[HSE] (100) ordered Hf0.4Zr0.6C surface (No. 12), film thickness 19.0 Å: average DOS within approximately ±0.2 eV of the Fermi level = 0.226 states/eV per atom
[r²SCAN] Ir8Al7Co (No. 227), dopants on mutually distant sites: minimum Co–Co separation = 5.175 angstrom
[LDA] (110) ZrAg2In surface (No. 99), film thickness 4.5 Å (remark: doubtful: it includes the strain energy of another functional's geometry): surface formation energy = 1.44 J m⁻²
[LDA] (110) NbIr8 surface (No. 139), film thickness 11.6 Å: E_vac − E_F = 5.61 eV
[GGA-PBEsol] Ti3WAl2C2 (No. 156): average DOS within approximately ±0.4 eV of the Fermi level = 0.383 states/eV per atom
[optPBE-vdW] FePd2Cu (P4/mmm), (110) surface, 7.7 Å film: calculated bandgap energy = 0.00 eV
[HSEsol] (10-10) LuRe2 surface (No. 194), film thickness 13.8 Å: average DOS within approximately ±0.2 eV of the Fermi level = 0.509 states/eV per atom
[rev-vdW-DF2] NbMoSn4 (I4/mcm), Sb substituting for Sn, 1 in 16: average DOS within approximately ±0.4 eV of the Fermi level = 0.585 states/eV per atom
[r2SCAN+D3(BJ)-ATM] In3B2P2As3 (No. 8), Si_As (next to 1 B), 1-in-9 replacement: energy of substitution = 0.95 eV
[r²SCAN] MgCu2In (No. 194), Ag_Cu, 1-in-12 replacement: lattice parameter along the a axis = 4.382 angstrom, length of lattice vector c = 8.085 angstrom, average of the 11 shortest interatomic distances from the doping site = 2.827 angstrom, volumetric strain based on volume per atom = 1.865 %
[PET-MAD-S 1.6 (machine-learned potential)] Sc6Bi3Te2S (No. 12): B_0 = 62 GPa
[r²SCAN] CrCo2Ga (No. 123), neutral H_i, 32 atoms/cell: maximum host-atom displacement Δr_max = 0.060 angstrom
[PBEsol+SOC] (110) half-Heusler HoNiBi surface, film thickness 4.5 Å: net spin moment = 1.19 μB per atom
[GGA-PBEsol] HfZr2V2N5 (No. 166), neutral v_N (next to 3 V and 3 Zr), vs. pure elements, 40 atoms/cell (remark: doubtful): E_form = 2.04 eV
[GGA-PBEsol] Y4Rh2Au, (10-11) slab, ~12 Å thick, indexed on the ordered crystal's axes, outermost Y replaced by Lu: E_vac − E_F = 3.17 eV
[GGA-PBEsol] La2Zn2Al3 (No. 11): average DOS within approximately ±0.4 eV of the Fermi level = 0.618 states/eV per atom
[r²SCAN] Cd7Se2Te5 (No. 160), Au_Cd (site 4 of 7), 1-in-21 replacement: lattice parameter along the a axis = 4.544 angstrom, length of lattice vector c = 77.74 angstrom, average of the 4 shortest interatomic distances from the doping site = 2.684 angstrom, volumetric strain based on volume per atom = -0.739 %
[WC] ordered Sn0.5Ge0.5Si2N4 (No. 6), neutral Ge_Si (site 1 of 4), vs. pure elements, 28 atoms/cell (remark: doubtful: it includes the strain energy of another functional's geometry): E_form = 2.48 eV
[GAM] (11-20) VMo2CrN4 surface (No. 156), film thickness 6.9 Å (remark: doubtful: it includes the strain energy of another functional's geometry): surface formation energy = 2.14 J m⁻²
[HSE] karrooite (MgTi2O5) (Cmcm), Ru substituting for Ti, 1 in 12: calculated max. energy gap near E_F = 2.467 eV, calculated highest occupied to lowest unoccupied eigenvalue gap = 2.467 eV, M_tot per cell = 2 Bohr magnetons; vs experiment: undoped MgTi2O5 (pseudobrookite, Cmcm): band gap = 3.4 eV
[rev-vdW-DF2] K3TaSeTe3 (No. 160), Ti_Ta, 1-in-4 replacement: calculated max. energy gap near E_F = 1.339 eV, calculated highest occupied to lowest unoccupied eigenvalue gap = 0.000 eV
[rVV10] BiN9 (P-1), neutral Bi vacancy, 40-atom cell: M_tot per cell = 2.98 Bohr magnetons, largest local magnetic moment (spin contribution) = 0.142 Bohr magnetons
[r²SCAN] BaIn2Sb (No. 99), neutral Sb_In, 32 atoms/cell: mean outward displacement of first-shell atoms from the defect site = 0.089 angstrom, maximum host-atom displacement Δr_max = 0.285 angstrom
[r2SCAN+SOC] Sc2SbSe (Pnma) (remark: doubtful: it includes the strain energy of another functional's geometry): formation energy per atom = -1.51 eV/atom